Computed values

Compound  Symmetry  System  Method  Remark  Ideal strength with lateral strains fixed at zero (first peak in true stress) [GPa]  Critical engineering strain ε$_{c}$ at peak tensile stress [%]
ruthenium  Fm-3m  in uniaxial strain normal to (100), lateral lattice held  DFT-PBEsol  not checked against measurements; in r2SCAN an instability sets in before the peak  59.1  27